Calculated properties

Within r2SCAN on r2SCAN+rVV10 geometries, a free-standing (100) film of 6 cation layers cut from polar orthorhombic (Pca21) Hf0.5Zr0.5O2 (polar axis c, Hf and Zr in alternate planes, 1×2 cell, bare, doped with 2 Sc for Hf and 1 O vacancy per 51 Å² cell, dopants in the middle layers) (remark: not checked against measurements; the doped film is only metastable; includes a rearrangement of a face; its sign can depend on which middle layer the dopants took) is found to have a change on doping in the vacuum-level step (face with the higher vacuum level before doping minus face with the lower vacuum level before doping) of -0.25 eV.
a vacuum-separated ZrO₂ (111) slab containing 6 cation planes and constructed from the non-centrosymmetric orthorhombic structure (space group Pca2_1) (silicon substituted for zirconium in the surface cation layer on the negative polar side, 1 per 92 Å² (1×2) cell, each cell with 2 OH⁻ added on the positive side and 2 H⁺ on the negative, polar axis along c) was studied in r2SCAN+rVV10 (remark: not checked against measurements; sensitive to the arrangement of H), where its change on doping in the vacuum-level step (polarization's positive face minus polarization's negative face) equals -0.28 eV.
Within PBEsol on r2SCAN+rVV10 geometries, a free-standing (001) film of 6 cation layers cut from monoclinic (P21/c) Hf0.5Zr0.5O2 (Hf and Zr in alternate planes, 2×1 cell, bare, doped with 2 Lu for Hf and 1 O vacancy per 53 Å² cell, dopants in the middle layers) (remark: not checked against measurements; its sign can depend on which middle layer the dopants took) is found to have a change on doping in the vacuum-level step (face with the higher vacuum level before doping minus face with the lower vacuum level before doping) of 0.14 eV.
Within LDA on r2SCAN+rVV10 geometries, a free-standing (001) film of 6 cation layers cut from polar orthorhombic (Pca21) Hf0.5Zr0.5O2 (polar axis c, Hf and Zr in alternate planes, 1×2 cell, with 2 × (OH⁻ added on the positive face and H⁺ added on the negative face), doped with 2 Ga for Hf and 1 O vacancy per 53 Å² cell, dopants in the middle layers) (remark: not checked against measurements; the doped film is only metastable; includes a lasting rearrangement of the host; includes a rearrangement of a face; sensitive to the arrangement of H; its sign can depend on which middle layer the dopants took) is found to have a change on doping in the vacuum-level step (polarization's positive face minus polarization's negative face) of -1.04 eV.
Within LDA on r2SCAN+rVV10 geometries, a freestanding (001)-oriented monoclinic Hf₀.₅Zr₀.₅O₂ (P21/c) thin film with a thickness of 6 cation layers (layer-ordered Hf/Zr, (2×1) surface cell, no adsorbates, 2 Y on Hf sites with 1 O vacancy per 53 Å² cell, dopants in the middle layers) (remark: not checked against measurements; its sign can depend on which middle layer the dopants took) is found to have a change on doping in the vacuum-level step (face with the higher vacuum level before doping minus face with the lower vacuum level before doping) of 0.11 eV.
Within r2SCAN+rVV10, a T-phase (P42/nmc) ZrO₂ (101) film with 6 layers of metal ions and vacuum on both sides (indexed on a 3.6 × 3.6 × 5.2 Å cell, with 2 H2O taken up on each face, doped with 2 N for O and 1 O vacancy per 45 Å² cell, dopants in the second cation layer) (remark: not checked against measurements; includes a lasting rearrangement of the host; sensitive to the arrangement of H) is found to have a change on doping in the vacuum-level step (face near the dopants minus far face) of -0.53 eV.
a T-phase (P42/nmc) Hf₀.₅Zr₀.₅O₂ (101) film with 6 layers of metal ions and vacuum on both sides (indexed on a 3.6 × 3.6 × 5.2 Å cell, Hf and Zr in alternate planes, 1×2 cell, bare, doped with 1 Si for Hf per 90 Å² cell, dopants in the middle layers) was studied in PBEsol on r2SCAN+rVV10 geometries (remark: not checked against measurements; its sign can depend on which middle layer the dopants took), where its change on doping in the vacuum-level step (face with the higher vacuum level before doping minus face with the lower vacuum level before doping) equals -0.02 eV.
a free-standing (111) film of 6 cation layers cut from polar orthorhombic (Pca21) Hf0.5Zr0.5O2 (polar axis c, Hf and Zr in alternate planes, 1×2 cell, with 2 × (OH⁻ added on the positive face and H⁺ added on the negative face), doped with 2 La for Hf and 1 O vacancy per 91 Å² cell, dopants in the outermost cation layer at the polarization's positive face) was studied in r2SCAN+rVV10 (remark: not checked against measurements; includes a lasting rearrangement of the host; sensitive to the arrangement of H), where its change on doping in the vacuum-level step (polarization's positive face minus polarization's negative face) equals -0.44 eV.